1. Hf$_2$TaNbC$_4$(110) (#123), 11.4 Å thin film: GGA-PBE E$_{vac}$ − E$_F$ 3.5 eV
2. AlBN2 (P-4m2), Zn substituting for Al, 1 in 8: PBE+D3 (remark: doubtful: it includes the strain energy of another functional's geometry) ΔE$_{sub}$ 3.8 eV
3. CrSiTe$_3$ (#148), freestanding sheet, number of layers: 1: DFT-LDA valence band maximum below the vacuum level 5.2 eV
4. alpha-Ti (P63/mmc), (0001) surface, 9.2 Å film: r²SCAN specific surface energy 2.2 J/m^2 [measured: Ti (P63/mmc): mean surface energy = 1.7 J/m²]
5. In2GaAsSb2 (Imm2), (010) surface, 20.2 Å film: GGA-PBEsol (remark: doubtful: it includes the strain energy of another functional's geometry) specific surface energy 0.5 J/m^2
6. InGa$_2$PAs$_2$(100) (#44), 4.0 Å thin film: HSE06@PBE conduction band minimum below the vacuum level 3.5 eV
7. 1T-HfSe2 (P-3m1), sheet, 4 layers: PBE0@PBE conduction band minimum below the vacuum level 4.4 eV
8. SbAsO$_5$ (#15): SevenNet-l3i5 (machine-learned potential) shear modulus (VRH average) 38.17 GPa, E$_{Hill}$ 97.82 GPa, maximum phonon frequency at Γ (simulation cell) 868.9 1/cm, Hill-averaged Poisson ratio 0.281, longitudinal sound velocity v$_l$ (polycrystalline) 5.175 km s⁻¹, polycrystalline shear wave velocity 2.854 km s⁻¹
9. MgCd3Zn2S6 (P3m1), In substituting for Zn (site 2 of 2), 1 in 6: PBEsol0 (remark: doubtful) total spin moment per cell 0.500 μB, maximum atom-resolved spin moment 0.166 μB
10. LiRhB$_2$ (#187), C$_\text{B}$ defect, substituted fraction x = 1/12: GGA-PBE (remark: doubtful: it includes the strain energy of another functional's geometry) ΔE$_{sub}$ 0.8 eV
11. CrB-type ZrNi(001), 6.1 Å thin film: SCAN (remark: doubtful: it includes the strain energy of another functional's geometry) specific surface energy 2.1 J/m^2
12. Zr5Al2C3 (C2/m), Hf substituting for Zr (site 3 of 3), 1 in 15: PET-MAD-S 1.6 (machine-learned potential) ΔE$_{sub}$ -0.1 eV
13. RbFe$_2$Bi$_2$ (#139), Sb$_\text{Bi}$ defect, dopant: Sb, 25%: AM05 density of states within about 0.4 eV of the Fermi energy 0.546 states/eV per atom, DOS spin polarization near E$_F$ -0.37 %, total spin moment per cell 8.999 μB, maximum atom-resolved spin moment 2.253 μB
14. Sb4SeTe5 (P-1), neutral Sb vacancy (next to 1 Se and 5 Te), 30-atom cell: r2SCAN+D3(BJ) average outward displacement of the defect's nearest neighbors -0.019 Å, largest displacement of a host atom 0.221 Å
15. NiPd (P-3m1), (10-10) surface, 7.0 Å film: GGA-PBE density of states within about 0.2 eV of the Fermi energy 1.702 states/eV per atom, DOS spin polarization near E$_F$ -70.81 %, maximum atom-resolved spin moment 0.831 μB
16. ordered Ge$_{0.5}$Si$_{0.5}$O$_2$ (#65), H$_\text{i}^{0}$ defect, 24-atom supercell, elemental reference states: revPBE (remark: doubtful: it includes the strain energy of another functional's geometry) E$_f$ 2.7 eV